Simulation summary

Q: What does r2SCAN give for the (0001) surface of Sc2Ni4Ga3 (R-3m)?
A: The surface energy per unit area is 1.35 J/m2.

Task: estimate the r2SCAN result for the (101̄2) facet of BaAgZn (P6₃/mmc, #194).
Answer: surface energy per unit area 0.52 J/m2

Task: estimate the r2SCAN result for the (112̄0) facet of MgTi₂O₄ (R3m, #160).
Answer: surface energy per unit area 1.58 J/m2

Task: estimate the r2SCAN result for the (210) facet of NiIrP (F4̄3m, #216) (treated as non-magnetic).
Answer: surface energy per unit area 1.64 J/m2

Q: What does r2SCAN+rVV10 give for the (011) facet of AgGaTeSe (I2₁2₁2₁, #24)?
A: The surface energy per unit area is 0.42 J/m2.

Task: estimate the r2SCAN result for the (010) facet of Cu₃AsSe₂S₂ (Pmn2₁, #31).
Answer: surface energy per unit area 0.21 J/m2

Task: estimate the r2SCAN result for the (201) facet of LaCoNi₄ (Cmmm, #65).
Answer: surface energy per unit area 1.74 J/m2

Q: What does r2SCAN give for the (201) surface of CuScSe2 (C2/m)?
A: The surface energy per unit area is 0.34 J/m2.

Q: What does r2SCAN+rVV10 give for the (103) facet of Fe₂GeSi (P4/mmm, #123) (treated as non-magnetic)?
A: The surface energy per unit area is 1.94 J/m2.

Task: estimate the r2SCAN result for the (310) facet of Dy₅P₄S (I4/m, #87).
Answer: surface energy per unit area 0.83 J/m2

Task: estimate the r2SCAN result for the (101̄0) facet of Pd₂InGa (P6₃/mmc, #194).
Answer: surface energy per unit area 1.27 J/m2

Task: estimate the r2SCAN+rVV10 result for the (0001) facet of Ho₂SnI₂ (R3̄m, #166).
Answer: surface energy per unit area 0.11 J/m2

Q: What does r2SCAN+rVV10 give for the (103) facet of MgGa₂PbAs₄ (I4̄2m, #121)?
A: The surface energy per unit area is 0.72 J/m2.

Q: What does r2SCAN give for the (21̄1̄2) facet of Cr₂S₃ (P3̄1c, #163)?
A: The surface energy per unit area is 0.88 J/m2.

Q: What does r2SCAN give for the (110) facet of Na₂Sn₂Se₅ (Pbca, #61) (remark: perhaps lowered by a distortion)?
A: The surface energy per unit area is 0.28 J/m2.

Task: estimate the r2SCAN result for the (310) facet of Zr₅N₂ (C2/c, #15).
Answer: surface energy per unit area 2.02 J/m2

Q: What does r2SCAN give for the (0001) surface of Li2ZrP2 (P-3m1)?
A: The surface energy per unit area is 0.38 J/m2.

Task: estimate the r2SCAN result for the (0001) facet of LaGa₂H₂ (P3̄m1, #164).
Answer: surface energy per unit area 0.59 J/m2

Task: estimate the r2SCAN result for the (101̄4) facet of Nb₁₃Pd₃ (R3̄m, #166).
Answer: surface energy per unit area 2.48 J/m2

Task: estimate the r2SCAN+rVV10 result for the (110) facet of Sr₂Al₂O₅ (Ima2, #46).
Answer: surface energy per unit area 1.48 J/m2

Q: What does r2SCAN+rVV10 give for the (021̄) facet of Cs₂PSe₅ (P1̄, #2) (remark: perhaps lowered by a distortion)?
A: The surface energy per unit area is 0.26 J/m2.

Q: What does r2SCAN give for the (010) facet of MgSnN₂ (Pna2₁, #33)?
A: The surface energy per unit area is 1.77 J/m2.

Q: What does r2SCAN give for the (001) facet of Sr₂GeO₄ (P2₁/c, #14)?
A: The surface energy per unit area is 0.83 J/m2.

Q: What does r2SCAN+U give for the (312̄) facet of NiS₃O₉ (Cc, #9) (remark: may be polar)?
A: The surface energy per unit area is 0.41 J/m2.